## Si(110) surface with its remaining dangling bonds terminated by H, reaction SiH3CH3(g) → SiH2CH3* + H* (dissociative adsorption) at two bonded surface atoms (bare Si and bare Si), 1.25 nm² cell
HSE06-D3(BJ)//r²SCAN+rVV10 results
remark: not checked against measurements
adsorption energy prior to reaction, negative for binding: -0.61 eV
reaction energy with the separated reactants as the zero of energy, to the product: -2.50 eV

## single-silanol-terminated (101) surface of α-cristobalite SiO2 with a hydroxyl density of 4.9 nm⁻², etch step (*O)3Si(SH) + H2O(g) → (*O)3Si(OH) + H2S(g) (H2O replacing SH), 1.63 nm² cell
HSE06-D3(BJ)//r²SCAN+rVV10 with a CCSD(T) cluster correction results
remark: not checked against measurements
pre-reaction adsorption energy (negative = favorable): -0.73 eV
reaction energy from separated reactants to separated products: -0.50 eV
energy of reaction from infinitely separated reactants to surface-bound products prior to desorption: -0.85 eV
energy required to desorb the volatile reaction product: 0.35 eV